* cleavage of the Ge–O bond by HF in water for the Ge(OH)₃-OGe(OH)₃ cluster model of GeO₂, 6 further explicit waters, etchant at 1 mol/L, associative path: r²SCAN-D4/SMD//B3LYP-D4 (remark: this method missed its lab check; the change with temperature is unreliable) base-10 logarithm of the per-bond Eyring rate in s⁻¹ at 80 °C and an etchant concentration of 1 mol L⁻¹ 9.5
* hydrolysis of Si(OH)₃–OSi(OH)₂F (a cluster mimicking SiO₂) at the Si–O bond promoted by H₃PO₄(aq), 3 further explicit waters, etchant at 1 mol/L, associative path: ωB97M-V/C-PCM//B3LYP-D4 (remark: this method missed its lab check; the change with temperature is unreliable) base-10 logarithm of the per-bond Eyring rate in s⁻¹ at 80 °C and an etchant concentration of 1 mol L⁻¹ 1.3, base-10 logarithm of the per-bond Eyring rate in s⁻¹ at 160 °C and an etchant concentration of 1 mol L⁻¹ 1.2
* the aqueous cleavage of the Si-H bond of Si(SiH3)2(OH)-H (a cluster model of silicon) by NH2O⁻, 3 further explicit waters, etchant at 1 mol/L, associative path: DLPNO-CCSD(T)/CBS//B3LYP-D4 plus ωB97M-V/SMD solvation (remark: this method missed its lab check; the change with temperature is unreliable) base-10 logarithm of the per-bond Eyring rate in s⁻¹ at 80 °C and an etchant concentration of 1 mol L⁻¹ 3.0
* W-O bond breaking by H2O in the water-solvated WO₂(OH)-OWO₂OH cluster model of WO₃, 2 further explicit waters, in pure water, hydrolysis: PBE0-D3(BJ)/SMD//B3LYP-D4 (remark: this method missed its lab check; the change with temperature is unreliable; rough, as its top isn't a saddle; the metal has fewer neighbors than in many solids, so may react far more easily than its film; the metal may hold too few waters; ωB97M-V's barriers on metals are below measured ones; forms with a further bridge, which can be much lower, were left out) decadic logarithm of the Eyring–Polanyi rate per bond in s⁻¹ at 80 °C in neat water 9.2, decadic logarithm of the Eyring–Polanyi rate per bond in s⁻¹ at 160 °C in neat water 9.6
* the aqueous oxidation of the Ge-Ge bond of GeH3-GeH3 (a cluster model of germanium) by peracetic acid, 3 further explicit waters, etchant at 1 mol/L, one-step oxidation: LC-ωPBE-D3(BJ)/SMD//B3LYP-D4 (remark: this method missed its lab check; the change with temperature is unreliable; B3LYP-D4 and ωB97M-V disagree, so the saddle may be misplaced; ωB97M-V's barriers for Ge and SiGe are far above those from measured etch rates) base-10 logarithm of the per-bond Eyring rate in s⁻¹ at 80 °C and an etchant concentration of 1 mol L⁻¹ -15.0
* the aqueous cleavage of the Hf-O bond of Hf(OSiH3)2(OH)-OSiH3 (a cluster model of a silicate of Hf) by HF2⁻, 3 further explicit waters, etchant at 1 mol/L, a path on which the metal first binds the new group: r²SCAN-D4/SMD//B3LYP-D4 (remark: this method missed its lab check; the change with temperature is unreliable; the metal has fewer neighbors than in many solids, so may react far more easily than its film; the metal may hold too few waters; ωB97M-V's barriers on metals are below measured ones; forms with a further bridge, which can be much lower, were left out) base-10 logarithm of the per-bond Eyring rate in s⁻¹ at 80 °C and an etchant concentration of 1 mol L⁻¹ 4.1
* the aqueous oxidation of the Ge-Si bond of Ge(SiH3)(OH)2-SiH3 (a cluster model of SiGe) by H2O2, no further explicit waters, etchant at 1 mol/L, multistep oxidation: DLPNO-CCSD(T)/CBS//B3LYP-D4 plus ωB97M-V/SMD solvation (remark: this method missed its lab check; the change with temperature is unreliable; ωB97M-V's barriers for Ge and SiGe are far above those from measured etch rates) base-10 logarithm of the per-bond Eyring rate in s⁻¹ at 80 °C and an etchant concentration of 1 mol L⁻¹ -6.3
* the aqueous cleavage of the In-N bond of In(OH)F(H2O)-NHIn(OH)2(H2O) (a cluster model of InN) by water, 3 further explicit waters, in pure water, hydrolysis: ωB97M-V/C-PCM//B3LYP-D4 (remark: this method missed its lab check; the change with temperature is unreliable; the metal has fewer neighbors than in many solids, so may react far more easily than its film; the metal may hold too few waters; ωB97M-V's barriers on metals are below measured ones; forms with a further bridge, which can be much lower, were left out) decadic logarithm of the Eyring–Polanyi rate per bond in s⁻¹ at 80 °C in neat water 2.9
* aqueous oxidation of the Si-Si bond of Si(OH)3-SiH2PH2 (a cluster model of phosphorus-doped silicon) by HO2⁻, 3 further explicit waters, etchant at 1 mol/L, multistep oxidation: PBE0-D3(BJ)/SMD//B3LYP-D4 (remark: this method missed its lab check; the change with temperature is unreliable) base-10 logarithm of the per-bond Eyring rate in s⁻¹ at 80 °C and an etchant concentration of 1 mol L⁻¹ 6.5
* aqueous oxidation of the Si-C bond in Si(OH)F₂-CH₂SiH₃, a cluster model of SiC or SiCO, by H₂O₂ with F⁻, 3 further explicit waters, etchant at 1 mol/L, its parts already together, multistep oxidation: PBE0-D3(BJ)/SMD//B3LYP-D4 (remark: this method missed its lab check; the change with temperature is unreliable) log10 of the Eyring rate constant per bond (s⁻¹) at 80 °C and 1 M preassociated etchant -6.1
* the aqueous cleavage of the Si-O bond of Si(CH3)2(OH)-OH (a cluster model of a low-k organosilicate) by water, 3 further explicit waters, in pure water, associative path: DLPNO-CCSD(T)/CBS//B3LYP-D4 plus ωB97M-V/SMD solvation (remark: this method missed its lab check; the change with temperature is unreliable) decadic logarithm of the Eyring–Polanyi rate per bond in s⁻¹ at 80 °C in neat water -10.4, decadic logarithm of the Eyring–Polanyi rate per bond in s⁻¹ at 160 °C in neat water -7.9
* reaction of HF₂⁻ with the SiGe oxide model cluster Ge(OH)F₂-OSiH₃ in water that breaks the Ge–O bond, 3 further explicit waters, etchant at 1 mol/L, associative path: LC-ωPBE-D3(BJ)/SMD//B3LYP-D4 (remark: this method missed its lab check; the change with temperature is unreliable) base-10 logarithm of the per-bond Eyring rate in s⁻¹ at 80 °C and an etchant concentration of 1 mol L⁻¹ 6.3
* aqueous cleavage of the Si-O bond of SiH(SiH3)2-OH (a cluster model of silicon) by F⁻, 3 further explicit waters, etchant at 1 mol/L, associative path: ωB97M-V/C-PCM//B3LYP-D4 (remark: this method missed its lab check; rough, as its top isn't a saddle) base-10 logarithm of the per-bond Eyring rate in s⁻¹ at 25 °C and an etchant concentration of 1 mol L⁻¹ -2.5
* silicon nitride wet-etch step in which aqueous F⁻ with NH₄⁺ breaks the Si-N bond of the model cluster Si(NH₂)(OH)₂-NH₂, 3 further explicit waters, etchant at 1 mol/L, its parts already together, associative path: PBE0-D3(BJ)/SMD//B3LYP-D4 (remark: this method missed its lab check; the change with temperature is unreliable; ωB97M-V's Si-N barriers are far below those from measured etch rates) log10 of the Eyring rate constant per bond (s⁻¹) at 80 °C and 1 M preassociated etchant 5.3
* H₂PO₄⁻ attack on a Si(OSiH₃)₃-OSiH₃ cluster representing SiO₂ with Si–O bond rupture in aqueous medium, 3 further explicit waters, etchant at 1 mol/L, associative path: ωB97M-V/C-PCM//B3LYP-D4 (remark: this method missed its lab check; the change with temperature is unreliable) base-10 logarithm of the per-bond Eyring rate in s⁻¹ at 80 °C and an etchant concentration of 1 mol L⁻¹ 1.7, base-10 logarithm of the per-bond Eyring rate in s⁻¹ at 160 °C and an etchant concentration of 1 mol L⁻¹ 1.6
* B-N bond hydrolysis (aq) of the BN cluster model B(NH₂)(OH)-NHB(NH₂)₂, 3 further explicit waters, in pure water, associative path: r²SCAN-D4/SMD//B3LYP-D4 (remark: this method missed its lab check; the change with temperature is unreliable) decadic logarithm of the Eyring–Polanyi rate per bond in s⁻¹ at 80 °C in neat water 1.2, decadic logarithm of the Eyring–Polanyi rate per bond in s⁻¹ at 160 °C in neat water 1.7
* cleavage of the Ga–Sb bond by HBr in water for the Ga(OH)₂(H₂O)-SbH₂ cluster model of GaSb, 3 further explicit waters, etchant at 1 mol/L, its parts already together, a path on which the metal first binds the new group: r²SCAN-D4/SMD//B3LYP-D4 (remark: this method missed its lab check; the change with temperature is unreliable; the metal has fewer neighbors than in many solids, so may react far more easily than its film; the metal may hold too few waters; ωB97M-V's barriers on metals are below measured ones) log10 of the Eyring rate constant per bond (s⁻¹) at 80 °C and 1 M preassociated etchant -1.6
* aqueous cleavage of the Si-B bond of SiH2(OH)-BH3⁻ (a cluster model of boron-doped silicon) by acid hydrolysis with H3O⁺, 3 further explicit waters, etchant at 1 mol/L, direct path with no adduct: PBE0-D3(BJ)/SMD//B3LYP-D4 (remark: this method missed its lab check; the change with temperature is unreliable; probably too high, as the hydronium must stay beside the bond) base-10 logarithm of the per-bond Eyring rate in s⁻¹ at 80 °C and an etchant concentration of 1 mol L⁻¹ 2.1, base-10 logarithm of the per-bond Eyring rate in s⁻¹ at 160 °C and an etchant concentration of 1 mol L⁻¹ 2.5
* cleavage of the Ge–O bond by HF in water for the Ge(OGeH₃)₂(OH)-OGeH₃ cluster model of GeO₂, 3 further explicit waters, etchant at 1 mol/L, associative path: r²SCAN-D4/SMD//B3LYP-D4 (remark: this method missed its lab check; the change with temperature is unreliable) base-10 logarithm of the per-bond Eyring rate in s⁻¹ at 80 °C and an etchant concentration of 1 mol L⁻¹ 6.1
* aqueous oxidation of the Si-Si bond of SiH(NH2)2-SiH3 (a cluster model of silicon-rich nitride) by H2O2, 3 further explicit waters, etchant at 1 mol/L, multistep oxidation: LC-ωPBE-D3(BJ)/SMD//B3LYP-D4 (remark: this method missed its lab check; the change with temperature is unreliable; rough, as its top isn't a saddle) base-10 logarithm of the per-bond Eyring rate in s⁻¹ at 80 °C and an etchant concentration of 1 mol L⁻¹ 3.0
* Si-O bond-breaking step in PSG wet etching by aqueous H₂F₃⁻ (cluster model Si(OH)₃-OPO(OH)₂), 3 further explicit waters, etchant at 1 mol/L, associative path: r²SCAN-D4/SMD//B3LYP-D4 (remark: this method missed its lab check; the change with temperature is unreliable) base-10 logarithm of the per-bond Eyring rate in s⁻¹ at 80 °C and an etchant concentration of 1 mol L⁻¹ 7.2
* the aqueous cleavage of the Zr-O bond of Zr(OH)3-OZr(OH)3 (a cluster model of ZrO2) by HF2⁻, no further explicit waters, etchant at 1 mol/L, a path on which the metal first binds the new group: r²SCAN-D4/SMD//B3LYP-D4 (remark: this method missed its lab check; the change with temperature is unreliable; the metal has fewer neighbors than in many solids, so may react far more easily than its film; the metal may hold too few waters; with so few waters the barrier may be far off; ωB97M-V's barriers on metals are below measured ones; forms with a further bridge, which can be much lower, were left out) base-10 logarithm of the per-bond Eyring rate in s⁻¹ at 80 °C and an etchant concentration of 1 mol L⁻¹ 3.6
* reaction of the silicon oxynitride model cluster Si(OSiH₃)₂(NH₂)-NHSiH₃ with H₃PO₄ and H₃O⁺ in water to break the Si–N bond, 3 further explicit waters, etchant at 1 mol/L, its parts already together, associative path: LC-ωPBE-D3(BJ)/SMD//B3LYP-D4 (remark: this method missed its lab check; the change with temperature is unreliable; probably overstates the barrier, as another protonated group would leave first; ωB97M-V's Si-N barriers are far below those from measured etch rates) log10 of the Eyring rate constant per bond (s⁻¹) at 80 °C and 1 M preassociated etchant 9.4, log10 of the Eyring rate constant per bond (s⁻¹) at 160 °C and 1 M preassociated etchant 10.2
* SiF-Si + NH₂O⁻ reaction in water (Si–Si cleavage, (111)-like corner of the H-capped Si10 cage), 3 further explicit waters, etchant at 1 mol/L, associative path: PBE0-D3(BJ)/SMD//B3LYP-D4 (remark: this method missed its lab check; the change with temperature is unreliable) base-10 logarithm of the per-bond Eyring rate in s⁻¹ at 80 °C and an etchant concentration of 1 mol L⁻¹ 4.4